Calculated properties

Q: What does PBEsol give for a Ba₂NiP(112̄0) slab (space group R3m) (6.1-Å-thick slab)?
A: The DOS within ~0.2 eV of EF is 0.729 states/eV per atom.

Q: What does TM give for a MgZrPdAg(110) slab (space group F4̄3m) (9.3-Å-thick slab)?
A: The DOS within ~0.2 eV of EF is 0.679 states/eV per atom.

Q: What does TM give for AgAl₈ (space group I4/mmm)?
A: The DOS within ~0.2 eV of EF is 0.332 states/eV per atom.

Q: What does LDA give for a (001) film of Ta5Mo2 (about 14 Å thick ({310} on the underlying cubic axes), with V for the outermost Ta)?
A: The DOS within ~0.2 eV of EF is 0.915 states/eV per atom.

Q: What does optB88-vdW give for an IrAgGe₂(100) slab (space group Pmn2₁) (5.5-Å-thick slab)?
A: The DOS within ~0.2 eV of EF is 0.486 states/eV per atom.

Task: estimate the PBEsol result for a SrAu₅Ga(100) slab (space group I4̄m2) (10.7-Å-thick slab).
Answer: DOS within ~0.2 eV of EF 0.309 states/eV per atom

Task: estimate the r²SCAN+D3(BJ)-ATM result for the (110) surface of Y3ScAl4 (space group P4/mmm) (7.4 Å film).
Answer: DOS within ~0.2 eV of EF 0.894 states/eV per atom

Task: estimate the r²SCAN+D3(BJ)+SOC result for the (001) surface of SrBiAs (space group Cmcm) (8.7 Å film) (remark: doubtful: the cells may differ in a second way, such as a distortion that only some of them made, so their differences needn't come from the stated change).
Answer: DOS within ~0.2 eV of EF 0.400 states/eV per atom

Task: estimate the SCAN+rVV10 result for a film, in (101) orientation, of NbPd (≈9-Å-thick layer, film plane {111} in the underlying cubic frame).
Answer: DOS within ~0.2 eV of EF 0.917 states/eV per atom

Q: What does r2SCAN give for a Pd₈SnAs₂(100) slab (space group P1̄) (13.4-Å-thick slab)?
A: The DOS within ~0.2 eV of EF is 0.412 states/eV per atom.

Task: estimate the PBEsol result for an AgCu₅(010) slab (space group Cmmm) (5.5-Å-thick slab).
Answer: DOS within ~0.2 eV of EF 0.362 states/eV per atom

Q: What does SG4 give for NiV₂Se₄ (space group C2/m)?
A: The DOS within ~0.2 eV of EF is 0.804 states/eV per atom.